First-principles data

AuHfTiO₅ (No. 2) by DFT-HSE06 → computed band gap 1.42 eV
MgBe₃C₂ (No. 186) by r²SCANh → computed band gap 1.42 eV
Ti₄Mn₄Al (No. 148) by DFT-PBEsol → computed band gap 0.00 eV
ScGaSiO5 (P-1) by DFT-r2SCAN → computed band gap 4.89 eV